First-principles data

When an In-for-Pb substitution (In$_\text{Pb}$) in SbPbF$_7$ (P$\bar{1}$, #2) (1 in 4) is calculated with LDA (remark: doubtful: it includes the strain energy of another functional's geometry), the ΔE$_{sub}$ is 1.49 eV.
We ran HSE06 on a Pb-for-In substitution (Pb$_\text{In}$) (next to 2 In and 8 Sb) in In$_6$AsSb$_5$ (P4mm, #99) (1 in 12) (remark: doubtful: it includes the strain energy of another functional's geometry) and found that its ΔE$_{sub}$ is 0.26 eV.
When a Bi-for-Sb substitution (Bi$_\text{Sb}$) (site 2 of 3) in In$_5$AlSb$_6$ (P$\bar{4}$m2, #115) (1 in 24) is calculated with LDA (remark: doubtful: it includes the strain energy of another functional's geometry), the ΔE$_{sub}$ is 0.36 eV.
We ran r2SCAN+SOC on Rh substituting for Al in Ti3Al (P63/mmc) (1 in 6) and found that its ΔE$_{sub}$ is 0.52 eV.
We ran HSE06 on a Cu-for-Pd substitution (Cu$_\text{Pd}$) in FeSi-type PdAl (1 in 16) (remark: doubtful) and found that its ΔE$_{sub}$ is 1.36 eV.
When a Co-for-Pd substitution (Co$_\text{Pd}$) in PtPdNi$_3$ (C2/m, #12) (1 in 6) is calculated with PET-OMat-S (machine-learned potential), the ΔE$_{sub}$ is 0.06 eV.
When an Ag-for-Au substitution (Ag$_\text{Au}$) (site 3 of 4) in Au$_4$Ga$_3$Sb$_3$ (P3m1, #156) (1 in 12) is calculated with optPBE-vdW (remark: doubtful: it includes the strain energy of another functional's geometry), the ΔE$_{sub}$ is 0.54 eV.
We ran SG4 on Hg substituting for Al (7-fold site) in Sr3Au2Al7 (C2/m) (1 in 21) (remark: doubtful: it includes the strain energy of another functional's geometry) and found that its ΔE$_{sub}$ is 0.01 eV.
When Bi substituting for Se (site 3 of 4) in TaSe2 (P-6m2) (1 in 24) is calculated with rVV10, the ΔE$_{sub}$ is 2.12 eV.
We ran PBEsol+SOC on a Hf-for-Pb substitution (Hf$_\text{Pb}$) in lead diselenide (I4/mcm, #140) (1 in 8) (remark: doubtful: it includes the strain energy of another functional's geometry) and found that its ΔE$_{sub}$ is -1.67 eV.
We ran optB88-vdW on K substituting for Sr in SrLaAuSTe2 (Cmcm) (1 in 6) (remark: doubtful: it includes the strain energy of another functional's geometry) and found that its ΔE$_{sub}$ is 2.19 eV.
We ran WC on a Te-for-Se substitution (Te$_\text{Se}$) in CsHSe (R3m, #160) (1 in 16) (remark: doubtful: it includes the strain energy of another functional's geometry) and found that its ΔE$_{sub}$ is 0.64 eV.
When a Ru-for-Pt substitution (Ru$_\text{Pt}$) in pyrite platinum dinitride (1 in 8) is calculated with PBEsol (remark: doubtful), the ΔE$_{sub}$ is 1.02 eV.
We ran PBEsol on Cd substituting for Ca in rock-salt CaO (Fm-3m) (1 in 16) and found that its ΔE$_{sub}$ is 3.81 eV.
When a Bi-for-Se substitution (Bi$_\text{Se}$) (site 2 of 2) in Cu$_2$CdSnSSe$_3$ (Cm, #8) (1 in 12) is calculated with MACE-MPA-0 (machine-learned potential), the ΔE$_{sub}$ is 1.41 eV.
When an I-for-Te substitution (I$_\text{Te}$) (site 3 of 4) in Hg$_2$Zn$_3$SeTe$_4$ (Cm, #8) (1 in 12) is calculated with HSE06 (remark: doubtful: it includes the strain energy of another functional's geometry), the ΔE$_{sub}$ is 1.06 eV.
We ran HSE06 on a Cd-for-Cr substitution (Cd$_\text{Cr}$) in chromium mononitride (I4/mmm, #139) (1 in 16) (remark: doubtful: it includes the strain energy of another functional's geometry) and found that its ΔE$_{sub}$ is 5.58 eV.
We ran PBEsol on a Ge-for-O substitution (Ge$_\text{O}$) (site 3 of 9) in Ba$_2$Ru$_7$O$_{18}$ (P$\bar{1}$, #2) (1 in 18) and found that its ΔE$_{sub}$ is 2.44 eV.
We ran PBEsol on a Pd-for-Co substitution (Pd$_\text{Co}$) in Sc$_2$RuCo (P4/mmm, #123) (1 in 8) and found that its ΔE$_{sub}$ is -1.34 eV.
When an Al-for-Se substitution (Al$_\text{Se}$) in β-indium(II) selenide (1 in 16) is calculated with rVV10, the ΔE$_{sub}$ is 2.73 eV.
We ran r²SCAN on Sr substituting for K in KNbO3 (Amm2) (1 in 6) and found that its ΔE$_{sub}$ is -2.32 eV.
We ran r2SCAN+SOC on a Ge-for-Sb substitution (Ge$_\text{Sb}$) in CaZnSbH (R$\bar{3}$m, #166) (1 in 8) and found that its ΔE$_{sub}$ is 1.06 eV.
We ran HSE06 on a Pb-for-Na substitution (Pb$_\text{Na}$) in KNa$_2$Au$_3$As$_2$ (R$\bar{3}$m, #166) (1 in 8) (remark: doubtful: it includes the strain energy of another functional's geometry) and found that its ΔE$_{sub}$ is 1.82 eV.
When a W-for-Y substitution (W$_\text{Y}$) in yttrium hexaboride (Pm$\bar{3}$m, #221) (1 in 4) is calculated with HSE06, the ΔE$_{sub}$ is 6.20 eV.